Simulation summary

r2SCAN on HSE06 geometries predicts that Zr$_{i}$ in diamond cubic elemental silicon (charge +2, spin 1, about C3v symmetry, nucleus: Si with 4 Si at 2.33 to 2.36 Å, 4.85 Å from the atom with the most spin, mean of 3 alike) has an atomic spin population (Voronoi partitioning) of 0.013 electrons.